{"formula": "Sm8Sb3O8", "sg": "C2/m", "case": "(100) surface", "xc": "DFT (r2SCAN)", "surface energy γ [J/m²]": 0.89}
{"formula": "BaCd4Ge2", "sg": "#136", "case": "(101)-oriented surface", "xc": "DFT (r2SCAN)", "surface energy γ [J/m²]": 0.61}
{"formula": "Cd3Mn2Te5", "sg": "#119", "case": "(001)-oriented surface", "xc": "DFT (r2SCAN)", "surface energy γ [J/m²]": 0.36}
{"formula": "Ti3ZnO", "sg": "#221", "case": "(110)-oriented surface", "xc": "DFT-PBEsol", "surface energy γ [J/m²]": 2.14}
{"formula": "TlBH4", "sg": "#216", "case": "(111)-oriented surface", "xc": "DFT (r2SCAN)", "surface energy γ [J/m²]": 0.18}
{"formula": "ZnGaAlS4", "sg": "#82", "case": "(103)-oriented surface", "xc": "DFT (r2SCAN)", "surface energy γ [J/m²]": 0.71}
{"formula": "Be2SnSiSb4", "sg": "#82", "case": "(121)-oriented surface", "xc": "DFT (r2SCAN)", "surface energy γ [J/m²]": 0.70}
{"formula": "CaLaCrTiO6", "sg": "P21", "case": "(010) surface", "xc": "r²SCAN+U", "surface energy γ [J/m²]": 1.46}
{"formula": "HfTi2N2", "sg": "#71", "case": "(105)-oriented surface", "xc": "DFT (r2SCAN)", "surface energy γ [J/m²]": 2.20}
{"formula": "Ag2CrF8", "sg": "#2", "case": "(10-1)-oriented surface", "xc": "DFT (r2SCAN)", "surface energy γ [J/m²]": 0.12}
{"formula": "CdSeO3", "sg": "#62", "case": "(001)-oriented surface", "xc": "r²SCAN+rVV10", "surface energy γ [J/m²]": 0.54}
{"formula": "Y2Ni", "sg": "Pnma", "case": "(112) surface, no spin", "xc": "DFT (r2SCAN)", "surface energy γ [J/m²]": 1.14}